DFT results

Ga vacancy near the SiO2/Al0.25Ga0.75N interface, polar faces, 0.8 Å into the Al0.25Ga0.75N from interface 1, the metal face, (0001), of Al0.25Ga0.75N against SiO2, at a site bonded to 3 N + 1 O by DFT-HSE06 (remark: one site in one model; the defect moves or rebonds away from this site; includes a wider rearrangement of the stack; not converged with the cell's size; this method missed its lab check) → effective electron correlation energy, U_eff, of the defect in charge state +3 1.94 eV, effective electron correlation energy, U_eff, of the defect in charge state +2 0.31 eV
interstitial H near the interfaces of the Si(001)/SiO2/Hf0.5Zr0.5O2 stack, 0.7 Å into amorphous SiO2 from interface 2, the first SiO2/Hf0.5Zr0.5O2 interface, bonded to 1 O at charge +1 and to 1 Hf at charge -1 by DFT-HSE06 (remark: one site in one model; the H stays a proton, with its electrons on the stack's own atoms; its depth differs with its charge; this method missed its lab check) → effective electron correlation energy, U_eff, of the defect in charge state 0 -4.04 eV
interstitial hydrogen near the interface between amorphous SiO2 and monolayer MoS2, 0.4 Å into monolayer MoS2 from interface 2, bonded to 1 O in charge state +1 and to 1 S in charge state -1 by HISS (remark: one site in one model; the same calculation in HSE06 missed its lab check) → effective electron correlation energy, U_eff, of the defect in charge state 0 -0.06 eV
C_i near SiO2 on polar-face 4H-SiC (model 3), interface 1 of 4H-SiC(0001) (Si face) with SiO2, 1.5 Å into the 4H-SiC, 2 C + 1 Si neighbours bonded for q = +2, 1 C + 3 Si for q = -2 by DFT-r2SCAN (remark: one site in one model; the defect moves or rebonds away from this site; its depth differs with its charge; the same calculation in HSE06 missed its lab check) → effective electron correlation energy, U_eff, of the defect in charge state +1 0.78 eV, effective electron correlation energy, U_eff, of the defect in charge state 0 1.28 eV
gallium vacancy near the interface of Al2SiO5 with the (0001) surface of GaN, depth 4.1 Å in GaN, interface 2 = N-polar (000-1) GaN meeting Al2SiO5, 4 N nearest neighbours by TASK (remark: one site in one model; the same calculation in HSE06 missed its lab check) → effective electron correlation energy, U_eff, of the defect in charge state 0 0.56 eV, effective electron correlation energy, U_eff, of the defect in charge state -1 0.39 eV
interstitial O2 in amorphous In-Ga-O (In:Ga = 3:1), at the edge of a void, where it stays an S = 1 O2 molecule at net charge 0, neither O attached to a metal atom by HSE06 (relaxed in HSE06) (remark: a learned potential made the glass; not checked against measurements, and a related check on crystals missed; one site in one model) → correlation energy U including structural relaxation 0.22 eV
N_O defect near the interface between amorphous Al2O3 and the amorphous InGaZn4O7 beneath it, interface 1, depth 2.2 Å into a-InGaZn4O7, 4 zinc neighbors by DFT-HSE06 (remark: one site in one model; includes a wider rearrangement of the stack; not converged with the cell's size; this method missed its lab check) → effective electron correlation energy, U_eff, of the defect in charge state +4 0.63 eV, effective electron correlation energy, U_eff, of the defect in charge state +3 -0.57 eV, effective electron correlation energy, U_eff, of the defect in charge state +2 0.84 eV, effective electron correlation energy, U_eff, of the defect in charge state +1 -1.37 eV
interstitial H near the SiO2/GaN(1-100) interface, within amorphous SiO2, 4.6 Å off interface 1, attached to 1 O in charge state q = +1, to 1 Si in charge state q = -1 by DFT-r2SCAN (remark: one site in one model; its depth differs with its charge; the same calculation in HSE06 missed its lab check) → effective electron correlation energy, U_eff, of the defect in charge state 0 -1.78 eV